We ran vdW-DF-C09 on GeBi2Te4 (space group R-3m) (+2% biaxial strain in the (10-10) plane, other dimensions held) and found that its calculated smallest valence-to-conduction band gap at the same k-point is 0.519 eV. When unstrained GeBi2Te4 (R-3m) is measured, the band gap is 0.18 eV. We ran DFT-PBEsol on Bi2FeAlO6 (space group P4/mmm) (remark: doubtful) and found that its cell volume per atom is 10.6 Å³/atom.